Computed values

compound  symmetry  system  functional  remark  isotropic ⁶⁹Ga hyperfine coupling a [MHz]  axial ⁶⁹Ga hyperfine coupling b (A∥ = a + 2b) [MHz]
wurtzite gallium nitride  P6$_3$mc  Mn atom occupying a Ga lattice site neighboring an O atom occupying a N lattice site, charge 0, spin 5/2, about Cs symmetry, nucleus: Ga with 4 N at 1.91 to 1.97 Å, 3.19 Å from the atom with the most spin, mean of 2 alike  PBEsol on HSE06 geometries  the isotropic part lacks core polarization  12.9  0.74
beta-gallium(III) oxide  C2/m  Re atom occupying a Ga lattice site, charge +1, spin 3/2, on the Ga site with 6 O at a mean 2.00 Å, about Cs symmetry, nucleus: Ga with 4 O at 1.82 to 1.85 Å, 3.39 Å from the atom with the most spin, mean of 2 alike  r2SCAN on HSE06 geometries  the isotropic part lacks core polarization; in a test radical the isotropic part was over 25% off the all-electron value  19.2  1.18
zinc-blende gallium arsenide  -  Pt interstitial defect, charge +1, spin 1/2, about C1 symmetry, nucleus: Ga with 4 As at 2.41 to 2.75 Å and 1 Pt at 2.49 Å, 2.75 Å from the atom with the most spin  DD-PBE0 on HSE06 geometries  the isotropic part lacks core polarization  -12.8  -2.45
3C-gallium phosphide  -  Cr atom occupying a Ga lattice site, charge -2, spin 5/2, about Td symmetry, nucleus: Ga with 4 P at 2.35 to 2.36 Å, 7.72 Å from the atom with the most spin, mean of 12 alike  DD-PBE0 on HSE06 geometries  the isotropic part lacks core polarization  3.49  0.12
rutile GeO2  P42/mnm  Ga on Ge's site next to Ga on Ge's site, charge 0, spin 1, about Cs symmetry, nucleus: Ga with 6 O at 1.87 to 2.08 Å, part of the defect, 2.04 Å from the atom with the most spin  HSE06  the isotropic part lacks core polarization  -36.4  -0.79